HISS gives H_O (one H on an O site) in amorphous Ga-Sn-Zn oxide with Ga:Sn:Zn = 1:2:4 (avg. over sites) (remark: a learned potential made the glass; not checked against measurements) a vacancy-filling energy per H relative to H2 gas, with charge 0 empty and +1 filled and the Fermi energy at the conduction-band minimum (negative if favorable) of -0.42 eV and a vacancy-filling energy per H relative to H2 gas, with charge +2 empty and +1 filled and the Fermi energy at the conduction-band minimum (negative if favorable) of -1.36 eV.
DD-PBE0 gives H_O in a-InAlO (In:Al = 2:1) (avg. over sites) (remark: a learned potential made the glass; not checked against measurements) a vacancy-filling energy per H relative to H2 gas, with charge 0 empty and +1 filled and the Fermi energy at the conduction-band minimum (negative if favorable) of 0.08 eV and a vacancy-filling energy per H relative to H2 gas, with charge +2 empty and +1 filled and the Fermi energy at the conduction-band minimum (negative if favorable) of -0.61 eV.